Calculated properties

When a neutral Mg antisite on the Ir site (Mg_Ir) in InIr2Mg (P4/mmm) (32-atom cell, from the pure elements) is calculated with hybrid DFT (HSE06) (remark: doubtful: it includes the strain energy of another functional's geometry), the formation enthalpy is 0.2 eV.
We ran PET-OMat-S (machine-learned potential) on ZnPd6Si (I4/mmm) and found that its softest optical mode frequency at q = 0 (negative if unstable) is 93.30 1/cm.
We ran MACE-MPA-0 (machine-learned potential) on the PdBaSi3(100) surface (I4mm) (4.4 Å film) and found that its γ_surf is 0.7 J/m^2.
When In4AlP2As3 (Cm) is calculated with DFT (PBEsol), the theoretical minimum direct energy gap is 0.325 eV.
We ran optB86b-vdW+U on a neutral vacant Ir site (Va_Ir) in IrLiNa2Cl6 (R3) (40-atom cell) and found that its net magnetic moment of the simulation cell (spin only) is 3.001 Bohr magnetons and its largest local spin magnetic moment μ_spin is 0.471 Bohr magnetons.
When ordered Hf1.5Ti1.5Al0.5In0.5 (Pmm2) is calculated with DFT (r2SCAN), the electronic DOS in a window of about ±0.4 eV centered on the Fermi energy is 0.883 states/eV per atom and the mixing energy relative to Hf3Ti3Al2 and Hf3Ti3In2 in the Pmm2 structure is 11.71 meV per atom.
When a sheet of TlCaTeI (R3m) (1 layer) is calculated with HISS, the theoretical band-gap energy is 3.2 eV.
When a neutral Al vacancy (next to 8 Cu and 4 Ni) in NiCu5Al2 (P4/mmm) (32-atom cell) is calculated with DFT (r2SCAN), the electronic DOS in a window of about ±0.4 eV centered on the Fermi energy is 0.371 states/eV per atom.
We ran HISS on Co7Rh3 (P-6m2) (remark: doubtful: the cells may be in different spin or electronic states, so their differences needn't come from the stated change) and found that its electronic DOS in a window of about ±0.4 eV centered on the Fermi energy is 0.281 states/eV per atom, its spin polarization near EF is -9.55 % and its largest local spin magnetic moment μ_spin is 2.265 Bohr magnetons.
We ran hybrid DFT (HSE06) on In at the Nb position (In_Nb) in Nb3Te4 (P6_3/m) (1 in 18) and found that its electronic DOS in a window of about ±0.4 eV centered on the Fermi energy is 0.240 states/eV per atom.
When Ge at the B position (Ge_B) (next to 3 P and 1 Sb) in B3P2Sb (Imm2) (1 in 27) is calculated with DFT-LDA, the theoretical largest energy gap near the Fermi level is 0.544 eV and the theoretical HOMO-LUMO gap is 0.000 eV.
When Pt2Ca2Ge (Fdd2) is calculated with DFT (r2SCAN), the electronic DOS in a window of about ±0.2 eV centered on the Fermi energy is 0.365 states/eV per atom.
We ran DFT (r2SCAN) on Ti at the vanadium position (Ti_V) in Ni9VMg2 (P4/mmm) (1 in 4) and found that its energy of substitution is -0.8 eV.
When In substituting for Ag (14-fold site) in Ca2ScAg3 (P4/mmm) (1 in 12) is calculated with hybrid DFT (HSE06), the electronic DOS in a window of about ±0.4 eV centered on the Fermi energy is 0.597 states/eV per atom.
When a neutral In antisite on the Al site (In_Al) (next to 2 As and 2 Sb) in AlIn2AsSb2 (Pm) (24-atom cell, from the pure elements) is calculated with hybrid DFT (HSE06), the formation enthalpy is 0.1 eV.
When I substituting for Te in Cu2SiTe4 (I-42m) (3.12% I) is calculated with hybrid DFT (HSE06), the electronic DOS in a window of about ±0.4 eV centered on the Fermi energy is 0.500 states/eV per atom.
When Ti at the Mo position (Ti_Mo) in MoTaAs2 (P-3m1) (1 in 9) is calculated with DFT (PBEsol), the electronic DOS in a window of about ±0.4 eV centered on the Fermi energy is 0.419 states/eV per atom.
When RhLaGe (C2/m) is calculated with DFT (r2SCAN), the cell volume per atom is 22 Å³ per atom.
We ran DFT (r2SCAN) on the In2Ni6C(111) surface (Fm-3m) (4.3 Å film) and found that its electronic DOS in a window of about ±0.2 eV centered on the Fermi energy is 0.433 states/eV per atom.
When a neutral vacant S site (Va_S) in AgZr2S4 (I4_1/amd) (28-atom cell) is calculated with hybrid DFT (HSE06), the electronic DOS in a window of about ±0.4 eV centered on the Fermi energy is 0.351 states/eV per atom.
We ran DFT (PBEsol) on the Zn5Pt6Mn(010) surface (Cmmm) (6.0 Å film) (remark: not the ground state; doubtful) and found that its electronic DOS in a window of about ±0.2 eV centered on the Fermi energy is 0.297 states/eV per atom.
When a neutral O interstitial in beta-MnO2 (P42/mnm) (24-atom cell) is calculated with r2SCAN+rVV10, the electronic DOS in a window of about ±0.4 eV centered on the Fermi energy is 0.088 states/eV per atom, the net magnetic moment of the simulation cell (spin only) is 0.000 Bohr magnetons and the largest local spin magnetic moment μ_spin is 2.369 Bohr magnetons.
When a neutral vacant Hf site (Va_Hf) (15-fold site) in RuHf2Si2 (C2/m) (30-atom cell) is calculated with r2SCAN+SOC, the electronic DOS in a window of about ±0.4 eV centered on the Fermi energy is 0.465 states/eV per atom.
When HgZn3STe3 (Amm2) is calculated with Stillinger-Weber (force field), the bulk modulus B is 58 GPa.